Crystal  System  Theory  Remark  Result
gaseous La(OMe)3  name: trimethoxolanthanum  CCSD(T)//ωB97X-D3(BJ)  not checked against measurements  vertical ionisation energy (VIE) 9.37 eV; adiabatic ionisation energy 8.37 eV; EA_v 0.36 eV; adiabatic electron affinity EA_ad 0.45 eV; vertical electron detachment energy of the anion 0.60 eV
a-HfO2 (6.7 F/nm²)  Cl atom (in Cl5Si2; bonded to Si, and to Hf of the surface) of reacted Si2Cl6 (split into Cl5FSi2 (with F from the slab, on Hf) and Cl (on Hf)), areal coverage of 0.84 per square nanometer  r2SCAN ΔSCF on r2SCAN+rVV10 geometries  not checked against measurements; one small patch, and a learned potential made the glass; the surface is metastable, as it has a lower form; other products may be lower  Cl 2p3/2 XPS chemical shift referenced to the Cl atom bonded to Si in the free Si2Cl6 molecule 0.05 eV; Cl 2p3/2 CLS in the initial-state approximation, relative to Cl bonded to Si in isolated Si2Cl6 molecules 1.09 eV; screening contribution to the Cl 2p3/2 binding energy shift with respect to Cl bound to Si in gaseous Si2Cl6 -1.04 eV
Ge dangling bond with two Ge and one Si back-bond near the SiO2/Si0.25Ge0.75(001) interface, the Si0.25Ge0.75 relaxed  0.5 Å into the Si0.25Ge0.75 from interface 2, total charge 0, reaction: Ge• + HF → Ge-F + H  r2SCAN+rVV10 + transition-state theory with a kT/h prefactor  one path at one site in one model; the released atom ends up bonded, not free; not checked against measurements  order of magnitude, log10(k/s⁻¹), of the forward rate with zero-point vibrational energy correction at 125 °C -1.4; order of magnitude, log10(k/s⁻¹), of the forward rate with zero-point vibrational energy correction at 400 °C 4.7; log10 of the reverse-reaction rate per second with zero-point vibrational energy correction, 125 °C -4.5; log10 of the reverse-reaction rate per second with zero-point vibrational energy correction, 400 °C 2.9
CH2OH* on CH3-precovered Ru(0001), 5.9 CH3 nm⁻²  slab cell with a surface area of 1.02 nm²  rev-vdW-DF2  -  shortest C-Ru distance (adsorbate C, surface Ru) 2.13 Å; shortest O-Ru distance (adsorbate O, surface Ru) 2.23 Å; d_C–H of the adsorbed species 1.10 Å; d_C–O of the adsorbed species 1.49 Å; d_O–H of the adsorbed species 0.98 Å
fourth transition state in the aqueous cleavage of the Ge-O bond of Ge(OH)F2-OSiH3 (a cluster model of SiGe's oxide) by HF with H3O⁺  3 further explicit waters, etchant at 1 mol/L, its parts already together, associative path; at this point: Ge-O breaks  B3LYP-D4/C-PCM  -  distance between the central Ge and the leaving O 2.794 Å; magnitude of the unstable-mode frequency 56 cm^-1
amorphous SiO2 with 4.1 OH per nm²  reaction O-H* + O-Al(acac)2* → (O)2Al(acac)* + Hacac (later ligand exchange; following O-H* + Al(acac)3 → O-Al(acac)2* + Hacac; the grafted Al is bonded to one O of the surface), 1.45 nm² cell  r2SCAN+rVV10  not checked against measurements; may be largely strain; one patch of a glass that a learned potential made  E(separated products) − E(initial state) 1.91 eV; reaction energy to the adsorbed products, before desorption 1.08 eV; energy change on desorption of the product molecule (adsorbed → gas) 0.83 eV
the aqueous cleavage of the Si-Si bond of SiHF-Si on an edge of a ten-atom cage cut from silicon and capped with H, as on a (100) face (a cluster model of silicon) by HF2⁻ with NH4⁺  3 further explicit waters, etchant at 1 mol/L, its parts already together, associative path  ωB97M-V/SMD//B3LYP-D4  this method missed its lab check  electronic energy change on forming the reactant complex from the isolated reactants -44.3 kJ mol⁻¹; electronic energy change from the isolated reactants to the first TS (silicon–fluorine bond formation and hydrogen transfer) -36.8 kJ mol⁻¹; electronic energy of the first intermediate (adduct) relative to the separated reactants -49.2 kJ mol⁻¹; ΔE_elec of INT2 (bond broken, new group on the center) vs. separated reactants -1.6 kJ mol⁻¹; ΔE(TS3) from separated reactants, Si–O formation with H transfer 13.2 kJ mol⁻¹; Eel(product complex) − Eel(separated reactants) -151.9 kJ mol⁻¹
substitutional Mn on the Al site at the Al3Sc(111)/Ti(0001) coincidence interface  A = 0.87 nm² per solute, coincidence lattice of 1:4 surface meshes, azimuthal rotation 0°, Ti strained by -1.6% and -1.6%  RPBE  the same calculation in r2SCAN missed its lab check; an idealized interface, with no sites tried inside the Ti; the conductor would break within itself first  Rice-Wang ΔW_sep per solute, solute retained on the cleaved Al3Sc surface (< 0 embrittling) 0.16 eV
hydroxylated α-Al2O3(0001), with 15.3 bridging OH per nm²  band of the C-C stretch of CH bonded to two C (mixed with the antisymmetric deformation of CH3 bonded to C; bend of CH bonded to two C; the lower in wavenumber of 2 such; one mode per cell) at the reacting site after the step O-H* + Hf(MeCp)2Me(OMe) → O-Hf(MeCp)2(OMe)* + CH4, 1.4 nm² cell  DFT-PBEsol  the product may have lower forms  average interatomic distance in the bonds that stretch 1.398 Å
the reaction Cu(cod)* → Cu* + cod* on Al/Cu-terminated θ-CuAl2(101)  cod: 1,5-cyclooctadiene  optB88-vdW//rev-vdW-DF2  the same calculation in rev-vdW-DF2 missed its lab check; the saddle has no imaginary mode on a rigid slab; an earlier saddle may be higher  Ea from the adsorbed reactant 0.05 eV
the reaction Ir(CH2CHCH2)3* → Ir(CH2CHCH2)2(CH2CHCH)* + H* on Ir(111) precovered with 5.6 CO per nm²  1.61 nm² cell  RPBE//rev-vdW-DF2  the barrier may be too high, as the path starts above the reactants' lowest state; the reactant is unbound in this method, so this means little  Ea from the adsorbed reactant 1.11 eV
clean InP(110) slab  etch step *PH2 + *PH → *P + PH3(g) (PH3 forming from PH2 and a neighbouring PH; once the site has reacted with 3 HF), 1.47 nm² slab cell  HSE06-D3(BJ)//r2SCAN+rVV10  not checked against measurements; the initial surface may have a lower form; the reference surface relaxed to a lower form  ΔEr for forming the separated products 2.20 eV; reaction energy to the adsorbed products, before desorption 0.84 eV